Calculated properties

dissociative electron ionisation of an isolated AuS molecule (products: Au, S⁺, 2 e⁻)
functional: B2GP-PLYP-D3(BJ)//ωB97X-D3(BJ)
remark: not checked against measurements; includes a large, rough spin-orbit shift
thermochemical threshold at 0 K: 12.91 eV

TiSi (space group Pnma), off-center H on Si's site
functional: RPBE + defect scattering theory
remark: not checked against measurements; only the initial slope, as a whole at.% may add far less; may not be converged with the cell's size
Δρ0,avg/c in the dilute limit: 70.1 μΩ cm per at.%

Si(001)-(2×1):H, reaction H* + H* → H2(g) (recombinative desorption; both atoms leave one Ge atom) with both atoms from the first of two neighbouring top atoms that aren't dimerised (GeH-H and GeH-H), 2.36 nm² surface cell
functional: transition-state theory on rev-vdW-DF2//r²SCAN+rVV10
remark: r2SCAN+rVV10 missed its lab check on barriers
log10 of the rate coefficient for crossing the barrier, in s⁻¹, at 400 °C: 2.7
log10 of the rate coefficient for crossing the barrier, in s⁻¹, at 600 °C: 5.2
log10 of the rate coefficient for crossing the barrier, in s⁻¹, at 800 °C: 6.8
log10 of the rate coefficient for crossing the barrier, in s⁻¹, at 1000 °C: 7.9

ordered Hf0.5Zr0.5O2 (space group Pc, #7), substitutional F impurity at the O site (F_O), polar orthorhombic phase, Hf and Zr in alternate (001) planes, charge 0, spin 1/2, on the O site with 1 Hf and 2 Zr at a mean 2.11 Å, about C1 symmetry, nucleus: Zr with 6 O at 2.11 to 2.39 Å and 1 F at 2.20 Å, with the most spin
functional: PBEsol on HSE06 geometries
remark: not checked against measurements
e²qQ/h (⁹¹Zr): 23.8 MHz

gaseous Si(OH)3(OEt), name: ethoxytrihydroxysilane
functional: ωB97M-V//ωB97X-D3(BJ)
remark: not checked against measurements
VIE: 10.65 eV
adiabatic ionization energy (AIE): 9.69 eV

W (space group Im-3m, #229), surface step with line direction [001] on the (110) plane, unreconstructed monolayer-high step modeled by a (750) vicinal slab with 13.4 Å terraces, site-averaged over W having 10 neighbors within a radius of 3.28 Å
functional: PBEsol
atomic shift from the bulk-truncated position perpendicular to the vicinal plane (positive toward the vacuum): -0.07 Å
mean bond-length relaxation (d − d_bulk)/d_bulk: -1.0 %
mean energy of the filled d states (EF set to zero): -2.45 eV

gas-phase reaction Si(NHEt)(OMe)3 → Si(OMe)3 + NHEt
functional: a collision-limit estimate on CCSD(T)//PBE0-D3(BJ)
remark: not checked against measurements
log10(k∞,max/s⁻¹) at 200 °C: -30.7
log10(k∞,max/s⁻¹) at 300 °C: -21.9
log10(k∞,max/s⁻¹) at 400 °C: -15.7

P21/c HfO2 with 6.25% of the cations replaced by Ti, in-plane cell vectors of the polar phase's (001) plane scaled by -3% biaxial strain, own orientation of lowest energy, one special quasi-random Hf30Ti2O64 cell
functional: PBEsol
remark: not checked against measurements
mean static relative permittivity at constant strain: 18.2
strain-clamped static relative permittivity normal to the film, longest cell axis out of plane and unique twofold axis in plane: 15.5
direction-averaged optical permittivity: 5.15
minimum principal value of the static relative permittivity tensor at fixed strain: 15.0
intermediate principal static dielectric constant at constant strain: 19.2
highest principal component of the static clamped-strain permittivity: 20.4

reaction Rh(cod)(Cp)* → Rh(cyclo[CH2CH2CHCHCH2CHCHCH])(Cp)* + H* on Rh(211), cod: 1,5-cyclooctadiene
functional: harmonic transition-state theory on rev-vdW-DF2
remark: this method missed its lab check on barriers
log10 kf(200 °C) in s⁻¹: 9.7
log10 kf(300 °C) in s⁻¹: 10.3
log10 kf(400 °C) in s⁻¹: 10.7
log10 of the backward rate constant in site⁻¹ s⁻¹ at 300 °C and unit coverages: -1.2
log10 of the reactive uptake coefficient per gas-surface collision at T = 300 °C: 0.0

NH2/NH-terminated β-Si3N4(0001) (6.0 NH2 nm⁻², 6.0 NH nm⁻²), band of the bend of NH bonded to two Si (the highest in wavenumber of 4 such; one mode per cell) at the reacting site before the step N-HfCl3* + NH3 → N-HfCl2(NH2)* + HCl (earlier: HfCl4 binds at N-H and loses Cl as HCl), cell area 1.5 nm²
functional: PBEsol
remark: not checked against measurements; rough, from few k-points
in-plane IR intensity per cell (x + y): 140 km/mol

gas-phase reaction SiCl3N(C(CH3)(NCH(CH3)2))(CH(CH3)2) → SiCl3N(C(CH3)(NCH(CH3)2))(CHCH3) + CH3
functional: a collision-limit estimate on r²SCAN-D4//PBE0-D3(BJ) with Lindemann falloff
remark: not checked against measurements
upper bound on the rate constant as log10(k/s⁻¹), 300 °C, 100 Pa N2: -5.4

La substituting for Hf at the 180° domain wall on (010) in ferroelectric orthorhombic (Pca2_1) HfO2, sign-flipped tetragonal distortion, zero polar-layer shift, Pbca-like at the wall, q = -1, defect at x = 0, y = 0, z = 0 of the nonpolar parent cell, areal density 1/(53 Å²) on the wall, wall migration with oxygen passing through the plane of cations
functional: r²SCAN on r²SCAN+rVV10 geometries
remark: not checked against measurements
ΔE‡ for motion of the undefected domain wall, same area of wall: 0.856 eV

electron-impact cracking of Co(CO)2(NO)(PH3) gas to Co(CO)2(NO)⁺ + PH3 + 2e⁻
functional: B2GP-PLYP-D3(BJ)//ωB97X-D3(BJ)
remark: not checked against measurements
thermochemical threshold at 0 K: 8.76 eV

gas-phase reaction CH3CH2OH + Si(OH)3(Si(OH)3) → SiH(OH)3 + Si(OH)3(OCH2CH3), second reactant: a molecular model of an oxygen vacancy, which is an Si-Si bond; surface modeled: silica
functional: r²SCAN-D4//ωB97X-D3(BJ)
remark: not checked against measurements
singlet TS enthalpy relative to isolated reactants (T = 298 K): 87.5 kJ/mol

SiO2-covered Si(001) (model #3), O atom (bonded to 2 Si at 1.62 to 1.64 Å with an angle of 132°; 3.9 Å from the defect's centre; 1.7 Å into the Si from the interface) at a regular Si-Si bond with added H (charge -1; 0.5 Å into the Si from the interface) in a stack
functional: PBEsol ΔSCF on HSE06 geometries
remark: atoms' shifts narrowly missed their lab check; one small model of the interface; the passivant doesn't stay bonded at the defect; the named bond stays whole, and another breaks
O 1s chemical shift relative to the same atom in the absence of the defect: -0.24 eV
O 1s ΔBE, initial-state part (with defect minus without, same atom): -0.24 eV
final-state component of the O 1s CLS vs. the same atom in the defect-free cell: 0.00 eV

amorphous indium gallium zinc oxide with an atomic ratio of In:Ga:Zn = 1:3:2, O atom (bonded to 1 In, 1 Ga and 1 Zn; 3.26 Å from the defect) at interstitial H (charge -1; as H on metal; nearest metals Zn at 1.7 Å, Zn at 2.1 Å, Ga at 2.5 Å, In at 3.2 Å and Zn at 3.4 Å)
functional: HSE06 on r²SCAN geometries
remark: such values missed their lab check; a learned potential made the glass; usually not the lowest form at this charge
¹⁷O NMR quadrupolar coupling parameter C_Q: 6.02 MHz

h-BN (space group P6_3/mmc, #194), Pt at an interstitial site (Pt_i)
functional: DD-RSH-CAM
remark: a lower state may be missing; this method missed its lab check on levels
zero-phonon line for electron capture in charge state +1: 4.63 eV
E_rel (e⁻ capture at q = +1): 0.55 eV
mean phonon energy ħω for electron capture at q = +1: 102 meV
Huang–Rhys factor (lower bound) for electron capture in the +1 charge state: 5.4
classical activation energy for non-radiative electron capture by a centre of charge +1: 7.64 eV
photoluminescence peak energy for radiative recombination of a conduction-band electron with the defect in charge state +1: 4.08 eV

amorphous InGaZnO4, O atom (bonded to 2 Ga and 1 Zn; to 2 Ga and 2 Zn without the defect; 2.22 Å from the defect) at an O vacancy (charge +2; the missing O was bonded to 1 In, 1 Ga and 1 Zn; nearest metals Ga at 2.1 Å, Zn at 2.1 Å, In at 2.5 Å, Ga at 3.0 Å and Zn at 3.4 Å)
functional: HSE06 on r²SCAN geometries
remark: such values missed their lab check; a learned potential made the glass
¹⁷O NMR quadrupolar coupling parameter C_Q: 4.18 MHz

aqueous conversion of [Sn(C6H5O7)(H2O)]⁻ (distorted seesaw, singlet, ligand bound by 1 alcohol O and 2 carboxyl O, protonated at carboxyl O) to [Sn(C6H5O7)]⁻ (trigonal pyramidal, singlet, ligand bound by 1 alcohol O and 2 carboxyl O, protonated at carboxyl O), balanced by liquid water; ligand, in any protonation state: citrate
functional: PBE0-D3(BJ)/SMD//B3LYP-D4 with no outer waters
remark: not checked against measurements
ΔG° at 25 °C: -10.7 kJ/mol

WSi2 (tungsten silicide) (space group I4/mmm, #139), solute Ag atoms, Δμi ≤ 0 and vacancy E_f ≥ 0 as the only bounds on the rich limits, no limits from other compounds
functional: optB86b-vdW on r²SCAN geometries
remark: the same calculation in r2SCAN missed its lab check; may not be converged with the cell's size; this route is in doubt
equilibrium activation energy Q for diffusion via W vacancies in the W-rich limit, measured from its lowest-energy site: 10.86 eV
Q (V_Si mechanism, equilibrium, W-rich, from the most stable site): 2.32 eV
Q (V_W mechanism, equilibrium, Si-rich, from the most stable site): 8.55 eV
equilibrium activation energy Q for diffusion via Si vacancies in the Si-rich limit, measured from its lowest-energy site: 2.78 eV

zinc and tantalum co-doped AlN, hexagonal BN-like polymorph with planarity enforced, 4.17% and 2.08% of cation sites respectively, σ = 0, single SQS configuration, Al45Zn2TaN48
functional: HSE06 on r²SCAN+rVV10 geometries
remark: not checked against measurements
total energy difference with respect to the wurtzite phase: 206.3 meV per formula unit

interstitial O near the a-Al2O3/a-InGaZnO4 interface, 2.3 Å into the amorphous Al2O3 from interface 1, bonded to 1 Al + 1 In + 1 O at charge +1, bonded to 2 Al + 1 In at charge -2
functional: r2SCAN
remark: one site in one model; shallow levels aren't counted; includes a wider rearrangement of the stack; the defect moves or rebonds away from this site
q(EF = E_VBM), a-InGaZnO4: 1 e
most stable charge state when EF lies at the CBM of a-InGaZnO4: -2 e

aqueous oxidation of the Si-Ge bond of SiH2(GeH3)-GeH3 (a cluster model of SiGe) by peracetic acid with HF, 3 extra explicit H2O, preassociated etchant at 1 mol/L, concerted oxidation
functional: LC-ωPBE-D3(BJ)/SMD//B3LYP-D4
remark: this method missed its lab check; ωB97M-V's barriers for Ge and SiGe are far above those from measured etch rates
free energy of activation ΔG_act (25 °C, max. rise from reactants or any prior minimum): 136.2 kJ/mol
log10(k_Eyring/s⁻¹) per bond at 25 °C with 1 mol/L pre-associated etchant: -11.1

1st TS of Ta-O scission in Ta2O5 wet etching (etchant HCl, water solvent, cluster model TaO(OH)2-OTaO(OH)2), 3 further explicit waters, etchant at 1 mol/L, its parts already together, a path on which the metal first binds the new group; at this point: Ta-Cl forms
functional: B3LYP-D4/C-PCM
interatomic distance r(Ta-O) for the bond to the departing group: 2.088 Å
imag. freq. (abs. value): 68 cm⁻¹
Ta-Cl distance (forming bond): 3.596 Å
angle between the incoming and leaving groups at the reaction center: 85 deg